Computed values

Task: estimate the r2SCAN+rVV10 result for bismuth(III) oxychloride (space group R-3m, #166).
Answer: magnetic moment 0.00 μ_B/atom

Task: estimate the HSE06 hybrid DFT result for LiNbTcBi (space group F-43m, #216).
Answer: magnetic moment 0.00 μ_B/atom

Task: estimate the r2SCAN meta-GGA result for Ruddlesden-Popper distrontium titanate.
Answer: magnetic moment 0.00 μ_B/atom

Task: estimate the r2SCAN meta-GGA result for Ba<sub>8</sub>Bi<sub>10</sub>O<sub>27</sub> (space group R-3, #148).
Answer: magnetic moment 0.00 μ_B/atom

Q: What does r2SCAN meta-GGA give for Mg2Zr7N9 (space group P-3m1)?
A: The magnetic moment is 0.00 μ_B/atom.

Task: estimate the r2SCAN meta-GGA result for Ti<sub>4</sub>V<sub>4</sub>Fe<sub>15</sub>Si<sub>9</sub> (space group F-43m, #216).
Answer: magnetic moment 0.03 μ_B/atom

Q: What does r2SCAN meta-GGA give for MgMnB4 (space group Pbam)?
A: The magnetic moment is 0.00 μ_B/atom.

Q: What does r2SCANh give for ordered CuSn<sub>0.5</sub>Si<sub>0.5</sub>S<sub>2</sub> (space group P3<sub>1</sub>21, #152)?
A: The magnetic moment is 0.00 μ_B/atom.

Q: What does r2SCAN meta-GGA give for YTiN<sub>2</sub> (space group R-3m, #166)?
A: The magnetic moment is 0.00 μ_B/atom.

Task: estimate the r2SCAN+U result for DyMoO<sub>3</sub> (space group Pnma, #62) (remark: 4f moments left out).
Answer: magnetic moment 0.00 μ_B/atom

Q: What does r2SCAN meta-GGA give for CoZnGa<sub>2</sub> (space group P4<sub>2</sub>/mnm, #136)?
A: The magnetic moment is 0.00 μ_B/atom.

Q: What does HSE06 hybrid DFT give for NaCu<sub>3</sub>TiSe<sub>4</sub> (space group P-42<sub>1</sub>m, #113)?
A: The magnetic moment is 0.00 μ_B/atom.